compound; symmetry; functional; remark; result
cubic Fr2GeH6; Fm-3m; G0W0 with the Bethe-Salpeter equation (from r2SCAN); -; "energy of the lowest direct exciton by G0W0 and the Bethe-Salpeter equation 3.26 eV; computed binding energy of the exciton that the optical gap counts 0.55 eV"
trigonal KLiMg2Bi2; P-3m1; HSE06; -; computed band gap 1.18 eV
tetragonal Sr3BiMnF5; P4/nmm; r²SCAN; -; "largest atomic moment 4.12 μB; magnetisation 0.00 T; lead of parallel spins over the best other order -334 meV per magnetic atom"
tetragonal LuZrCo4B4; P4/mmm; r²SCAN; -; "shear modulus 143 GPa; Young's modulus 339 GPa"
monoclinic VSe4; C2/c; HSE06; -; computed least direct gap 1.81 eV
monoclinic Ba2SmBiO6; C2/m; GGA-PBE; 4f levels left out; computed least direct gap 1.84 eV
orthorhombic BaLu2CdO5; Cmcm; r²SCAN; -; formation energy -3.04 eV/atom
tetragonal Na4PdAuH4; P4/mmm; r²SCAN; -; volume 15.0 Å³/atom
orthorhombic Li2CrO3; Fddd; r2SCAN+U; -; net magnetic moment 0.00 μB/atom
tetragonal Cs3TaTe4; P-42_1c; GGA-PBE; -; "density 4.44 g/cm³; energy above competing phases -68 meV/atom; cohesive energy 3.33 eV/atom"
tetragonal NaMgH2; P4/mmm; r²SCAN; -; formation energy -0.12 eV/atom
Pt2SeS; P-4m2; HSE06; -; volume 20.1 Å³/atom
tetragonal BaPtC2; P4/mmm; HSE06; -; computed least direct gap 0.43 eV
orthorhombic CsCuUSe3; Cmcm; r2SCAN+rVV10; the magnetic order is undecided; net magnetic moment 0.33 μB/atom
SmBi3; P63/mmc; r2SCAN+rVV10; -; formation energy -0.46 eV/atom
orthorhombic lanthanum yttrium sulfide; Cmcm; r²SCAN; -; "density 4.38 g/cm³; energy above competing phases -1 meV/atom; cohesive energy 5.86 eV/atom"
cubic potassium hexafluorozirconate; Fm-3m; HSE06; -; net magnetic moment 0.00 μB/atom
hexagonal BaCu3Au2; P6/mmm; r²SCAN; -; net magnetic moment 0.00 μB/atom
monoclinic K3PtO2; C2/m; r²SCAN; -; formation energy -1.09 eV/atom
cubic KLiS; F-43m; GGA-PBE; -; formation energy -0.95 eV/atom
rhombohedral Ca2LaFe3O8; R-3m; r2SCAN+U; -; "largest atomic moment 4.01 μB; magnetisation 0.00 T; lead of parallel spins over the best other order -11 meV per magnetic atom"
cubic Ta3Re; Pm-3n; r²SCAN; -; "density 17.56 g/cm³; cohesive energy 8.08 eV/atom; states at Fermi level 0.752 per eV per atom"
rhombohedral YFe2O4; R-3m; r²SCAN; -; net magnetic moment 0.00 μB/atom
tetragonal U3HfN4; I4/mmm; r²SCAN; -; formation energy -1.57 eV/atom